DFT results

When Ca<sub>4</sub>SnAs [I4mm] is calculated with MACE-MPA-0 (machine-learned potential), the wavenumber of the lowest-lying optical phonon at the Brillouin zone centre (negative if imaginary) is 66.09 cm⁻¹.